Calculated properties

- monoclinic ZrO2 (space group P21/c), Pt migration by the interstitial mechanism, path: the lowest for long-range travel along one line, charge +2: HSE06 hybrid DFT (remark: a rival form or path lies close; not checked against measurements) activation volume for migration (positive when the barrier increases with pressure) 6.8 Å3, slope of migration energy vs. tensile biaxial strain in the (001) plane -25 meV/%, dE_m/dε (uniaxial stress ∥ [100], tensile ε > 0) 119 meV/%
- zinc-blende indium phosphide (space group No. 216), diffusion of the N(P)-V(P) complex, path: the lowest for long-range travel, charge -1: HSE06 hybrid DFT (remark: a rival form or path lies close; the same calculation in r2SCAN missed its lab check) activation volume for migration (positive when the barrier increases with pressure) 8.9 Å3, biaxial strain sensitivity of the activation energy for migration, (001) plane, tension positive, signed minimum over orientations -186 meV/%, rate of change of the diffusion barrier with equibiaxial tensile strain in the (001) plane, highest value over orientations 55 meV/%, min. dE_m/dε over orientations (uniaxial stress ∥ [110], tensile ε > 0) -125 meV/%, (∂Em/∂ε)_max over orientations, uniaxial stress along [110], tension positive 85 meV/%
- periclase (magnesium oxide), diffusion of interstitial nickel, path: the lowest for long-range travel, charge +2: HSE06 hybrid DFT (remark: a rival form or path lies close; not checked against measurements) activation volume for migration (positive when the barrier increases with pressure) 0.4 Å3
- zinc-blende ZnS, diffusion of the Ti(Zn)-V(Zn) complex, path: the lowest for long-range travel, charge 0: DFT (PBEsol) (remark: a rival form or path lies close; not checked against measurements) activation volume for migration (positive when the barrier increases with pressure) 3.2 Å3, biaxial strain sensitivity of the activation energy for migration, (001) plane, tension positive, signed minimum over orientations -39 meV/%, rate of change of the diffusion barrier with equibiaxial tensile strain in the (001) plane, highest value over orientations 41 meV/%, min. dE_m/dε over orientations (uniaxial stress ∥ [110], tensile ε > 0) -22 meV/%, (∂Em/∂ε)_max over orientations, uniaxial stress along [110], tension positive 44 meV/%
- cubic gallium phosphide, diffusion of interstitial gold, path: the lowest for long-range travel, charge -1: r2SCAN meta-GGA (remark: a rival form or path lies close; not checked against measurements) activation volume for migration (positive when the barrier increases with pressure) -1.8 Å3, biaxial strain sensitivity of the activation energy for migration, (001) plane, tension positive, signed minimum over orientations -18 meV/%, rate of change of the diffusion barrier with equibiaxial tensile strain in the (001) plane, highest value over orientations 61 meV/%, min. dE_m/dε over orientations (uniaxial stress ∥ [110], tensile ε > 0) -46 meV/%, (∂Em/∂ε)_max over orientations, uniaxial stress along [110], tension positive 77 meV/%